Calculated properties

compound; space group; functional; ΔE_f [eV per atom]
Co4SiGe3; Cm; MACE-MPA-0 (machine-learned potential); -0.28